Calculated properties

Formula & Space group & Method & Calculated fundamental gap including spin–orbit effects [eV] \\
\hline
La$_4$Te$_7$ & P$\bar{4}$2m, tetragonal & DFT-HSE06 & 0.00 \\